Relaxed structures from a DFT study of the N vacancy at the perfect basal screw dislocation in GaN (P63mc)

They can include metastable forms and reference structures, such as a clean host or a free molecule. Learned potentials proposed many of the starting structures, and made any amorphous part.

The defect in the dipole's cell (Ga288N287, charge +1), relaxed in r2SCAN:
575
Lattice="16.6421 -15.5336 1.5917 16.5744 15.5336 -1.592 0 0 12.7345" pbc="T T T"
N 23.272 7.468 -0.728
Ga 10.365 8.084 -0.617
N 12.206 7.453 -0.467
Ga 21.427 8.104 -0.527
N 21.436 10.049 -0.503
Ga 12.206 10.67 -0.483
N 21.448 4.877 -0.401
Ga 12.221 5.502 -0.407
N 17.741 7.455 -0.405
Ga 15.899 8.091 -0.394
N 15.9 10.041 -0.401
Ga 17.738 10.68 -0.399
N 15.913 4.863 -0.298
Ga 17.745 5.505 -0.308
N 17.732 12.63 -0.328
Ga 15.893 13.264 -0.303
N 23.107 2.161 -0.191
N 12.205 2.266 -0.169
N 17.747 2.274 -0.081
Ga 15.905 2.914 -0.115
Ga 21.386 2.93 -0.143
N 15.931 -0.316 0.161
Ga 12.239 0.322 0.192
Ga 17.76 0.325 0.154
N 3.858 2.274 0.204
N 26.119 2.26 0.198
Ga 29.756 2.912 0.164
Ga 15.927 -2.266 0.316
N 21.434 -0.34 0.274
N 12.246 -2.908 0.393
N 17.767 -2.903 0.351
N 10.427 -0.318 0.381
Ga 23.241 0.331 0.424
Ga 10.412 -2.26 0.53
Ga 21.449 -2.282 0.459
Ga 24.463 3.095 0.525
N 10.408 -5.477 0.636
Ga 7.61 2.905 0.565
N 7.613 4.855 0.617
Ga 26.118 5.561 0.569
Ga 23.308 -4.848 0.682
N 23.299 -2.883 0.676
Ga 6.7 -4.839 0.923
N 24.274 4.928 0.883
Ga 24.209 8.099 0.851
N 27.008 -5.494 0.952
N 6.69 -2.889 0.956
Ga 9.444 5.49 0.973
N 9.43 7.445 0.96
Ga 27.008 -2.268 1.061
N 20.504 7.456 1.082
Ga 13.135 8.088 1.131
N 13.135 10.039 1.113
Ga 20.504 10.682 1.107
N 28.84 -2.911 1.201
Ga 4.853 -2.268 1.168
N 26.997 -0.312 1.199
N 13.15 4.862 1.209
Ga 20.504 5.511 1.194
N 14.976 7.454 1.198
Ga 18.661 8.095 1.178
N 18.665 10.043 1.184
Ga 14.974 10.675 1.192
Ga 6.643 0.352 1.313
N 9.392 2.252 1.252
N 18.677 4.864 1.291
Ga 14.984 5.503 1.277
N 14.967 12.626 1.273
Ga 18.657 13.267 1.272
N 4.836 -0.319 1.385
N 32.529 -0.319 1.445
Ga 28.83 0.313 1.392
Ga 13.137 2.914 1.413
Ga 1.145 0.326 1.472
N 14.97 2.272 1.484
N 20.508 2.267 1.515
Ga 18.662 2.916 1.501
N 15.005 -13.266 1.706
Ga 18.679 -12.614 1.744
Ga 14.998 0.323 1.733
N 28.8 2.261 1.739
N 13.174 -0.319 1.799
N 18.687 -0.319 1.778
Ga 20.512 0.323 1.818
Ga 4.794 2.926 1.837
N 18.697 -10.663 1.906
Ga 15.023 -10.03 1.905
N 15.006 -2.907 1.921
Ga 18.684 -2.271 1.939
Ga 26.987 2.916 1.881
N 13.184 -10.674 1.956
Ga 20.534 -10.022 2
N 15.009 -8.081 1.986
Ga 13.174 -7.438 2.047
Ga 18.693 -7.442 2.012
N 18.694 -5.491 2.012
Ga 15.009 -4.855 1.997
Ga 13.169 -2.266 1.961
Ga 9.443 0.324 1.964
N 6.588 2.243 2.025
N 20.532 -8.073 2.104
N 13.17 -5.493 2.069
Ga 20.533 -4.864 2.095
N 20.524 -2.909 2.053
N 26.998 4.851 2.127
N 9.483 -8.05 2.198
Ga 9.474 -4.846 2.246
N 9.462 -2.9 2.162
N 24.222 -0.249 2.161
Ga 6.663 5.488 2.199
Ga 24.235 -7.451 2.315
N 24.239 -5.491 2.293
Ga 24.229 -2.253 2.281
N 7.636 -5.488 2.491
Ga 26.074 -4.854 2.529
Ga 7.639 -2.251 2.539
Ga 23.272 5.487 2.531
N 23.274 7.434 2.456
N 26.055 -2.891 2.616
N 10.39 4.853 2.605
Ga 10.365 8.082 2.564
N 12.207 7.452 2.716
Ga 21.433 8.09 2.656
N 21.438 10.039 2.68
Ga 12.207 10.671 2.699
N 3.921 -2.902 2.76
Ga 29.772 -2.272 2.817
N 7.685 -0.31 2.754
Ga 26.026 0.333 2.796
Ga 10.379 2.91 2.842
N 21.447 4.854 2.779
Ga 12.221 5.501 2.776
N 17.74 7.456 2.777
Ga 15.898 8.091 2.789
N 15.9 10.041 2.782
Ga 17.739 10.679 2.784
N 15.908 4.865 2.883
Ga 17.741 5.508 2.872
N 17.732 12.629 2.855
Ga 15.894 13.264 2.879
N 2.075 -0.317 3.038
N 29.765 -0.321 2.969
Ga 3.9 0.339 3.025
N 12.205 2.266 3.014
Ga 31.599 0.319 3.05
N 17.716 2.269 3.091
Ga 15.887 2.915 3.063
Ga 21.453 2.898 3.071
N 17.755 -13.261 3.313
Ga 15.926 -12.621 3.315
N 15.922 -0.32 3.344
Ga 17.748 0.323 3.338
Ga 29.735 2.911 3.344
Ga 12.238 0.321 3.375
N 3.859 2.274 3.388
N 25.874 2.257 3.408
N 15.937 -10.672 3.484
Ga 17.775 -10.027 3.504
N 17.763 -2.907 3.535
Ga 15.924 -2.269 3.5
N 21.439 -0.331 3.478
N 21.463 -10.657 3.593
Ga 12.265 -10.029 3.574
N 12.24 -8.082 3.641
N 17.769 -8.078 3.596
Ga 15.931 -7.443 3.58
N 15.93 -5.494 3.59
Ga 17.768 -4.858 3.596
N 12.244 -2.913 3.577
N 10.427 -0.32 3.564
Ga 21.463 -7.447 3.713
N 21.466 -5.491 3.704
Ga 12.245 -4.857 3.667
Ga 10.411 -2.262 3.714
Ga 21.44 -2.3 3.653
Ga 23.258 0.187 3.742
Ga 7.61 2.905 3.749
Ga 10.406 -7.437 3.795
N 10.404 -5.492 3.826
N 7.614 4.854 3.801
Ga 26.027 5.469 3.759
N 23.301 -8.09 3.884
Ga 23.304 -4.859 3.866
N 23.292 -2.892 3.863
Ga 23.972 2.805 3.983
Ga 24.201 8.085 4.034
N 27.009 -5.497 4.129
Ga 6.7 -4.844 4.107
N 6.689 -2.893 4.14
N 24.193 4.778 4.089
N 9.432 7.444 4.144
Ga 27.009 -2.264 4.246
Ga 9.445 5.49 4.157
N 20.504 7.449 4.263
Ga 13.135 8.087 4.314
N 13.136 10.037 4.295
Ga 20.505 10.677 4.29
N 28.841 -2.911 4.382
Ga 4.853 -2.269 4.352
N 27.006 -0.308 4.379
N 9.393 2.251 4.436
N 13.149 4.861 4.392
Ga 20.5 5.502 4.378
N 14.976 7.454 4.381
Ga 18.662 8.092 4.36
N 18.666 10.041 4.366
Ga 14.975 10.675 4.375
Ga 6.643 0.352 4.497
N 18.666 4.867 4.47
Ga 14.983 5.504 4.46
N 14.97 12.625 4.455
Ga 18.658 13.266 4.454
N 4.836 -0.32 4.568
N 32.53 -0.319 4.623
Ga 28.831 0.32 4.571
N 20.439 2.257 4.649
Ga 13.133 2.914 4.597
Ga 1.146 0.326 4.653
N 14.966 2.271 4.669
Ga 18.628 2.919 4.66
N 14.99 -13.266 4.887
Ga 18.68 -12.614 4.926
Ga 14.994 0.322 4.917
N 28.757 2.269 4.902
N 13.171 -0.321 4.983
N 18.67 -0.326 4.959
Ga 20.485 0.327 5.014
Ga 4.795 2.925 5.02
Ga 26.91 2.91 5.027
N 13.178 -10.678 5.141
N 18.697 -10.664 5.09
Ga 15.016 -10.031 5.088
N 15.004 -2.909 5.105
Ga 13.166 -2.268 5.144
Ga 18.679 -2.276 5.125
Ga 9.443 0.323 5.147
Ga 20.534 -10.024 5.184
N 15.006 -8.082 5.169
Ga 13.169 -7.445 5.229
Ga 18.692 -7.443 5.197
N 18.692 -5.493 5.197
Ga 15.007 -4.858 5.181
N 20.518 -2.914 5.242
N 6.589 2.242 5.209
N 20.532 -8.075 5.288
N 13.168 -5.498 5.252
Ga 20.531 -4.868 5.283
N 9.461 -2.902 5.345
N 24.284 -0.368 5.347
N 26.977 4.846 5.308
N 9.456 -8.108 5.384
Ga 9.469 -4.849 5.428
Ga 6.664 5.487 5.383
Ga 24.235 -7.453 5.499
N 24.24 -5.494 5.478
Ga 24.249 -2.313 5.485
N 23.272 7.422 5.644
N 7.633 -5.498 5.674
Ga 26.085 -4.871 5.715
Ga 7.638 -2.252 5.722
Ga 23.263 5.466 5.705
N 26.079 -2.918 5.803
N 10.39 4.853 5.789
Ga 10.367 8.078 5.751
Ga 21.433 8.084 5.839
N 3.921 -2.905 5.943
N 7.684 -0.311 5.937
N 12.209 7.451 5.9
N 21.437 10.036 5.863
Ga 12.212 10.665 5.883
Ga 29.776 -2.273 5.997
Ga 26.058 0.306 5.997
N 23.14 2.164 5.972
Ga 10.378 2.909 6.027
N 21.431 4.856 5.968
Ga 12.222 5.5 5.961
N 17.74 7.456 5.961
Ga 15.898 8.091 5.972
N 15.9 10.041 5.965
Ga 17.739 10.678 5.967
N 17.733 12.629 6.038
N 29.774 -0.319 6.144
N 15.907 4.864 6.067
Ga 17.74 5.508 6.057
Ga 15.895 13.264 6.061
N 2.075 -0.318 6.22
Ga 3.9 0.339 6.208
Ga 31.605 0.321 6.229
N 12.204 2.266 6.199
Ga 15.885 2.915 6.248
Ga 21.38 2.904 6.195
N 17.715 2.271 6.275
N 17.754 -13.262 6.493
Ga 15.925 -12.62 6.49
N 15.919 -0.32 6.528
Ga 17.744 0.324 6.523
Ga 29.733 2.913 6.5
N 21.435 -0.339 6.644
Ga 12.237 0.321 6.559
N 26.014 2.241 6.648
N 3.859 2.273 6.57
N 15.937 -10.671 6.664
Ga 12.242 -10.035 6.748
Ga 17.774 -10.027 6.686
N 17.761 -2.908 6.722
Ga 15.922 -2.269 6.684
N 10.426 -0.32 6.748
N 21.464 -10.658 6.777
N 12.233 -8.086 6.822
N 17.768 -8.078 6.78
Ga 15.93 -7.443 6.762
N 15.929 -5.494 6.774
Ga 12.241 -4.861 6.848
Ga 17.767 -4.858 6.781
N 12.242 -2.915 6.76
Ga 21.451 -2.287 6.835
Ga 23.241 0.326 6.792
Ga 21.463 -7.45 6.897
N 21.465 -5.497 6.888
Ga 10.41 -2.262 6.896
Ga 7.61 2.904 6.933
Ga 26.061 5.51 6.943
Ga 10.396 -7.448 6.961
N 10.401 -5.5 7.002
N 7.614 4.854 6.985
N 23.302 -8.092 7.069
Ga 23.304 -4.869 7.056
N 23.29 -2.913 7.054
Ga 24.261 2.927 7.24
Ga 24.203 8.09 7.212
N 27.014 -5.503 7.319
Ga 6.698 -4.846 7.288
N 6.689 -2.894 7.323
N 24.23 4.856 7.294
Ga 9.445 5.488 7.342
N 9.432 7.441 7.329
Ga 27.023 -2.283 7.433
N 20.503 7.454 7.449
Ga 4.852 -2.27 7.535
Ga 13.136 8.085 7.499
Ga 18.661 8.093 7.545
N 13.138 10.035 7.481
Ga 20.504 10.679 7.471
N 28.855 -2.918 7.567
N 27.04 -0.331 7.566
N 9.393 2.252 7.621
N 13.15 4.861 7.577
Ga 14.984 5.503 7.645
Ga 20.498 5.507 7.559
N 14.977 7.453 7.566
N 18.665 10.043 7.551
Ga 14.977 10.673 7.559
N 14.975 12.624 7.64
Ga 18.657 13.266 7.638
Ga 6.642 0.352 7.68
N 18.666 4.868 7.656
N 4.835 -0.32 7.752
N 32.533 -0.319 7.805
Ga 1.148 0.326 7.836
Ga 28.858 0.311 7.755
N 20.455 2.267 7.827
Ga 13.135 2.914 7.783
Ga 18.636 2.918 7.844
N 14.968 2.272 7.856
N 14.99 -13.264 8.059
Ga 18.68 -12.614 8.107
N 18.677 -0.321 8.139
Ga 14.994 0.323 8.102
N 28.837 2.259 8.093
N 13.171 -0.32 8.166
Ga 20.5 0.33 8.183
Ga 4.793 2.925 8.204
Ga 27.037 2.921 8.204
N 13.175 -10.675 8.312
N 18.698 -10.664 8.271
Ga 15.014 -10.031 8.265
N 15.004 -2.908 8.289
Ga 13.167 -2.267 8.326
Ga 18.684 -2.272 8.306
Ga 9.444 0.324 8.331
Ga 20.534 -10.024 8.367
N 15.005 -8.081 8.351
Ga 13.168 -7.442 8.406
Ga 18.693 -7.442 8.38
N 13.168 -5.496 8.433
N 18.694 -5.492 8.38
Ga 15.006 -4.857 8.363
N 20.523 -2.908 8.424
N 6.588 2.242 8.393
N 20.532 -8.076 8.473
Ga 20.533 -4.862 8.465
N 9.462 -2.901 8.527
N 24.288 -0.322 8.477
N 27.009 4.861 8.487
N 9.467 -8.081 8.572
Ga 9.471 -4.849 8.607
Ga 24.246 -2.272 8.648
Ga 6.663 5.487 8.567
Ga 24.237 -7.456 8.685
N 24.242 -5.499 8.664
N 23.272 7.454 8.83
N 7.634 -5.494 8.856
Ga 26.081 -4.867 8.898
Ga 7.639 -2.252 8.904
Ga 23.262 5.515 8.887
Ga 10.367 8.08 8.935
N 26.073 -2.913 8.985
N 10.391 4.852 8.975
Ga 21.428 8.097 9.024
N 21.436 10.045 9.048
N 3.92 -2.904 9.126
N 7.685 -0.311 9.12
N 23.169 2.199 9.133
Ga 12.222 5.5 9.145
N 12.208 7.451 9.084
N 17.74 7.456 9.146
Ga 12.211 10.666 9.067
Ga 29.781 -2.278 9.184
Ga 26.068 0.302 9.151
Ga 10.379 2.909 9.212
N 21.442 4.875 9.152
Ga 17.742 5.508 9.241
Ga 15.898 8.091 9.157
N 15.9 10.041 9.15
Ga 17.739 10.679 9.152
N 17.733 12.629 9.223
Ga 15.894 13.263 9.248
N 29.786 -0.326 9.334
N 15.909 4.864 9.252
N 2.073 -0.317 9.405
Ga 3.899 0.339 9.392
Ga 31.615 0.318 9.416
N 12.207 2.267 9.385
Ga 15.892 2.915 9.433
Ga 21.398 2.924 9.371
N 17.725 2.273 9.462
N 17.756 -13.261 9.673
Ga 15.929 -12.619 9.667
N 15.924 -0.318 9.711
Ga 12.239 0.322 9.743
Ga 17.751 0.325 9.704
Ga 29.777 2.916 9.692
N 15.937 -10.67 9.842
N 21.451 -0.321 9.821
N 3.857 2.274 9.754
N 26.087 2.258 9.795
Ga 12.269 -10.021 9.93
Ga 17.775 -10.027 9.867
Ga 15.931 -7.441 9.943
N 12.245 -2.91 9.944
N 17.763 -2.905 9.904
Ga 15.925 -2.267 9.866
N 10.427 -0.318 9.931
Ga 23.262 0.345 9.945
N 21.463 -10.658 9.961
N 12.243 -8.075 10.007
N 17.769 -8.077 9.962
N 15.93 -5.492 9.956
Ga 12.247 -4.854 10.03
Ga 17.769 -4.855 9.963
Ga 21.458 -2.275 10.013
Ga 10.409 -7.427 10.142
Ga 21.464 -7.447 10.08
N 21.469 -5.493 10.07
Ga 10.411 -2.26 10.079
Ga 7.61 2.905 10.117
Ga 26.099 5.545 10.119
N 10.405 -5.484 10.185
Ga 23.307 -4.855 10.234
N 23.297 -2.896 10.227
Ga 24.382 3.015 10.24
N 7.614 4.854 10.169
N 23.302 -8.092 10.254
Ga 24.21 8.11 10.395
N 27.012 -5.5 10.503
Ga 6.699 -4.841 10.471
N 6.689 -2.89 10.506
N 24.258 4.896 10.465
Ga 9.444 5.49 10.525
N 9.431 7.445 10.513
Ga 27.02 -2.277 10.611
N 20.503 7.46 10.634
Ga 4.852 -2.268 10.718
N 27.035 -0.322 10.741
Ga 20.5 5.513 10.743
Ga 13.135 8.087 10.683
Ga 18.66 8.095 10.729
N 13.136 10.037 10.666
N 18.665 10.044 10.735
Ga 14.975 10.674 10.744
Ga 20.503 10.684 10.656
N 28.852 -2.917 10.751
N 9.392 2.252 10.804
N 13.151 4.861 10.762
N 18.672 4.868 10.84
Ga 14.985 5.503 10.83
N 14.977 7.453 10.75
N 14.969 12.625 10.825
Ga 18.656 13.268 10.823
N 4.835 -0.319 10.935
Ga 28.859 0.31 10.936
Ga 6.642 0.353 10.864
N 32.531 -0.319 10.996
Ga 1.147 0.326 11.023
N 14.976 2.273 11.042
N 20.481 2.276 11.018
Ga 13.14 2.914 10.968
Ga 18.652 2.918 11.029
N 15.02 -13.267 11.247
Ga 18.678 -12.614 11.291
N 18.686 -0.317 11.321
Ga 14.999 0.324 11.286
N 28.865 2.259 11.272
Ga 15.027 -10.027 11.45
N 13.175 -0.317 11.351
Ga 20.512 0.333 11.364
Ga 4.792 2.926 11.388
Ga 27.082 2.936 11.378
N 13.19 -10.671 11.497
N 18.696 -10.663 11.455
N 15.011 -8.079 11.535
Ga 15.01 -4.854 11.547
N 15.007 -2.905 11.473
Ga 13.17 -2.265 11.511
Ga 18.688 -2.269 11.487
Ga 9.444 0.324 11.515
Ga 20.534 -10.023 11.551
Ga 13.177 -7.435 11.591
Ga 18.693 -7.441 11.563
N 13.171 -5.49 11.617
N 18.694 -5.491 11.563
Ga 20.534 -4.861 11.644
N 20.526 -2.909 11.599
N 6.587 2.243 11.576
N 20.532 -8.073 11.656
N 9.463 -2.895 11.711
N 24.275 -0.302 11.671
N 27.024 4.873 11.665
Ga 6.663 5.489 11.75
N 9.477 -8.057 11.752
N 24.24 -5.491 11.846
Ga 9.475 -4.839 11.791
Ga 24.243 -2.257 11.824
Ga 24.235 -7.45 11.867
N 7.637 -5.48 12.04
Ga 26.079 -4.859 12.08
Ga 7.638 -2.25 12.089
Ga 23.258 5.538 12.064
N 26.069 -2.903 12.166
N 10.39 4.853 12.157
N 3.92 -2.901 12.31
N 7.685 -0.309 12.305
Ga 26.058 0.309 12.322
Ga 29.774 -2.276 12.37
Ga 10.379 2.91 12.394
N 29.77 -0.323 12.526
N 2.074 -0.317 12.59
Ga 3.899 0.339 12.576
Ga 31.604 0.318 12.604
N 17.758 -13.261 12.863
Ga 15.931 -12.62 12.863
N 15.938 -10.67 13.032
N 21.463 -10.657 13.144
Ga 12.286 -10.015 13.115
Ga 17.776 -10.027 13.054
N 17.77 -8.077 13.147
Ga 15.932 -7.44 13.13
N 15.931 -5.491 13.141
Ga 17.77 -4.855 13.146
N 12.25 -8.071 13.19
Ga 12.25 -4.851 13.216
Ga 10.419 -7.415 13.328
Ga 21.465 -7.443 13.263
N 21.469 -5.487 13.253
N 23.301 -8.09 13.436
